Within r²SCAN on r²SCAN+rVV10 geometries, an unsupported (100) thin film of β-phase (C2/m) Ga2O3 with a thickness of 6 cation layers (indexed on a 12.2 × 3.0 × 5.8 Å cell, 2×1 cell, bare, doped with 1 Mg for Ga and 1 interstitial H per 35 Å² cell, dopants in the outermost cation layer) (remark: not checked against measurements) is found to have a solution energy (taking up rock-salt MgO and H2O and giving off β-Ga2O3) of -0.499 eV per Mg and a doping-induced shift of the dopant-side vacuum level relative to the far-side vacuum level of -1.10 eV. a free-standing Hf0.5Zr0.5O2 slab (parent phase: monoclinic P21/c, orientation: (-111), cation layers: 6) (Hf and Zr alternating plane by plane, bare surfaces, 1 Mg on Hf sites and 1 O vacancy per 44 Å² lateral cell, dopants in the middle layers) was studied in LDA on r²SCAN+rVV10 geometries (remark: not checked against measurements), where its E_sol, Mg from rock-salt MgO, monoclinic HfO2 given off equals 2.097 eV per Mg and its size of the change in the vacuum-level discontinuity caused by doping equals 0.14 eV. a free-standing HfO2 slab (parent phase: monoclinic P21/c, orientation: (-111), cation layers: 6) (clean surfaces, 1 Mg substituting for Hf and 1 O vacancy per 44 Å² cell, dopants in the subsurface (second) cation layer) was studied in PBEsol on r²SCAN+rVV10 geometries (remark: not checked against measurements; includes a move of the O vacancy to the surface), where its E_sol, Mg from rock-salt MgO, monoclinic HfO2 given off equals 1.297 eV per Mg and its doping-induced shift of the dopant-side vacuum level relative to the far-side vacuum level equals -0.71 eV.